{"formula": "MnO2", "sg": "I4/m", "xc": "optPBE-vdW", "remark": "not the ground state; doubtful", "effective mass of electrons [m_0]": 2.64}
{"formula": "Bi2Si3O9", "sg": "P63/m", "case": "at p = 8 GPa", "xc": "r²SCAN", "effective mass of electrons [m_0]": 1.08}
{"formula": "C4H6O2Te2", "sg": "P-1", "xc": "rVV10", "remark": "doubtful", "effective mass of electrons [m_0]": 1.65}
{"formula": "silicon diselenide (SiSe2)", "sg": "P-3m1", "case": "+0.75% isotropic strain within the (0001) plane", "xc": "r²SCAN+rVV10", "effective mass of electrons [m_0]": 0.32}
{"formula": "Cd8S6TeSe", "sg": "Pm", "case": "in the Hg8S6TeSe lattice", "xc": "PBEsol", "effective mass of electrons [m_0]": 0.09}
{"formula": "AuLiSr2O4", "sg": "P4/mmm", "xc": "PBEsol", "effective mass of electrons [m_0]": 1.05}
{"formula": "Al2BNP2", "sg": "Cm", "xc": "r²SCAN", "remark": "doubtful", "effective mass of electrons [m_0]": 0.32}
{"formula": "InScS2", "sg": "P63/mmc", "case": "+1% isotropic strain within the (10-10) plane", "xc": "r²SCAN+rVV10+SOC", "effective mass of electrons [m_0]": 0.43}